Simulation summary

RbHBrF (space group Ima2); DFT-r2SCAN; calculated density: 3.10 g cm⁻³; decomposition energy ΔE_d (compound minus competing phases): 17 meV per atom; cohesive energy E_c: 3.13 eV per atom
thallium silver zirconium selenide (Tl2Ag2ZrSe4) (space group C2/m); r2SCAN+rVV10; calculated density: 7.79 g cm⁻³; decomposition energy ΔE_d (compound minus competing phases): 13 meV per atom; cohesive energy E_c: 3.83 eV per atom
PtO2 (space group Pa-3); r2SCAN+rVV10; calculated density: 12.78 g cm⁻³; decomposition energy ΔE_d (compound minus competing phases): 38 meV per atom; cohesive energy E_c: 4.57 eV per atom [experiment: PtO2 (P-3m1): density = 10.2 g/cm³]
CaGa2Te4 (space group P4/nbm); r2SCAN+rVV10; calculated density: 5.29 g cm⁻³; decomposition energy ΔE_d (compound minus competing phases): 24 meV per atom; cohesive energy E_c: 3.41 eV per atom
GeSiS4 (space group I222); r2SCAN+rVV10; calculated density: 2.53 g cm⁻³; decomposition energy ΔE_d (compound minus competing phases): 29 meV per atom; cohesive energy E_c: 4.08 eV per atom
barium indium tantalum oxide (Ba2InTaO6) (space group Fm-3m); r2SCAN+rVV10; calculated density: 7.80 g cm⁻³; decomposition energy ΔE_d (compound minus competing phases): -78 meV per atom; cohesive energy E_c: 6.31 eV per atom
NaFe2F6 (space group P1); r2SCAN+U; calculated density: 3.68 g cm⁻³; decomposition energy ΔE_d (compound minus competing phases): 41 meV per atom
chromium tantalum fluoride (CrTaF7) (space group C2/c); r2SCAN+U; calculated density: 3.95 g cm⁻³; decomposition energy ΔE_d (compound minus competing phases): 2 meV per atom
cesium vanadium fluoride (Cs4V3F10) (space group C2/m); r2SCAN+U; calculated density: 4.57 g cm⁻³; decomposition energy ΔE_d (compound minus competing phases): 4 meV per atom
SrAu2O4 (space group I41/a); r2SCAN+rVV10; calculated density: 9.37 g cm⁻³; decomposition energy ΔE_d (compound minus competing phases): -218 meV per atom; cohesive energy E_c: 4.28 eV per atom
Hg2AuSe2F (space group C2); r2SCAN+D4; calculated density: 8.56 g cm⁻³
LuAsO3 (space group R-3); DFT-PBE; calculated density: 5.20 g cm⁻³; cohesive energy E_c: 5.60 eV per atom